DFT results

RPBE-D3(0) on r²SCAN+rVV10 geometries run on free-standing graphene sheet with one N atom on it and a V6 pore (one missing hexagon) whose 6 edge atoms are replaced by O (remark: barely checked against measurements; bonds of the sheet break open; new bonds form within the sheet) finished: ΔE relative to ½ N2, deepest site = 1.94 eV, energy relative to an adatom on the pristine sheet, at its deepest site = -2.44 eV